Calculated properties

Within DFT-r2SCAN, Cu diffusion by exchange with a vacancy in Ti (P63/mmc) (Ti-site substitutional–vacancy pair, vacancy also on the Ti site) is found to have a magnetic moment of Cu at the transition state of 0.0 μ_B, a transition-state relaxation volume of -10.5 Å³ and a nearest copper-titanium distance at the transition state of 2.47 Å.